Computed values

Crystal & Symmetry & Method & Result \\
\hline
Mo$_{2}$Ni$_{6}$Rh & C2/m & r2SCAN & stiffness matrix element C$_{46}$ -6.7 GPa \\
Sn(SCN)F & Pnma & r2SCAN+rVV10 & stiffness matrix element C$_{44}$ 9.3 GPa; stiffness matrix element C$_{55}$ 11.6 GPa; stiffness matrix element C$_{66}$ 8.2 GPa \\
V$_{4}$C$_{3}$As & P6$_{3}$/mmc & r2SCAN & stiffness matrix element C$_{11}$ 457 GPa; stiffness matrix element C$_{12}$ 151 GPa; stiffness matrix element C$_{13}$ 166 GPa; stiffness matrix element C$_{33}$ 433 GPa; stiffness matrix element C$_{44}$ 187 GPa \\
KAlH2 & Cmcm & r2SCAN & stiffness matrix element C$_{44}$ 10.8 GPa; stiffness matrix element C$_{55}$ 18.1 GPa; stiffness matrix element C$_{66}$ 4.9 GPa \\
AgSbS$_{2}$ (silver antimony sulfide) & Pnma & r2SCAN & stiffness matrix element C$_{11}$ 52.2 GPa; stiffness matrix element C$_{12}$ 19.3 GPa; stiffness matrix element C$_{13}$ 25.7 GPa; stiffness matrix element C$_{22}$ 75.5 GPa; stiffness matrix element C$_{23}$ 31.1 GPa; stiffness matrix element C$_{33}$ 64.4 GPa \\
Y$_{3}$TaO$_{7}$ & Cmcm & r2SCAN & stiffness matrix element C$_{44}$ 106 GPa; stiffness matrix element C$_{55}$ 103 GPa; stiffness matrix element C$_{66}$ 87.9 GPa \\
Sr2Zn4InGa3 & P-4m2 & r2SCAN & stiffness matrix element C$_{11}$ 112 GPa; stiffness matrix element C$_{12}$ 13.2 GPa; stiffness matrix element C$_{13}$ 41.2 GPa; stiffness matrix element C$_{33}$ 102 GPa; stiffness matrix element C$_{44}$ 39.6 GPa; stiffness matrix element C$_{66}$ 30.8 GPa \\
Co6GaAl5 & Cmmm & r2SCAN & stiffness matrix element C$_{11}$ 361 GPa; stiffness matrix element C$_{12}$ 48.4 GPa; stiffness matrix element C$_{13}$ 108 GPa; stiffness matrix element C$_{22}$ 361 GPa; stiffness matrix element C$_{23}$ 108 GPa; stiffness matrix element C$_{33}$ 337 GPa \\
Co$_{8}$Ga & I4/mmm & r2SCAN & stiffness matrix element C$_{11}$ 358 GPa; stiffness matrix element C$_{12}$ 74.9 GPa; stiffness matrix element C$_{13}$ 164 GPa; stiffness matrix element C$_{33}$ 257 GPa; stiffness matrix element C$_{44}$ 143 GPa; stiffness matrix element C$_{66}$ 42.2 GPa \\
MnRhTiS$_{4}$ & Cm & r2SCAN & stiffness matrix element C$_{11}$ 119 GPa; stiffness matrix element C$_{12}$ 45.4 GPa; stiffness matrix element C$_{13}$ 48.6 GPa; stiffness matrix element C$_{22}$ 157 GPa; stiffness matrix element C$_{23}$ 53.3 GPa; stiffness matrix element C$_{33}$ 145 GPa \\
Na2Fe3Cl8 & R-3 & r2SCAN+U & stiffness matrix element C$_{11}$ 51.3 GPa; stiffness matrix element C$_{12}$ 20.1 GPa; stiffness matrix element C$_{13}$ 15.7 GPa; stiffness matrix element C$_{33}$ 48.4 GPa; stiffness matrix element C$_{44}$ 7.3 GPa; stiffness matrix element C$_{14}$ -2.6 GPa \\
NbMoPd$_{4}$ & Pmmm & r2SCAN & stiffness matrix element C$_{44}$ 133 GPa; stiffness matrix element C$_{55}$ 57.0 GPa; stiffness matrix element C$_{66}$ 126 GPa \\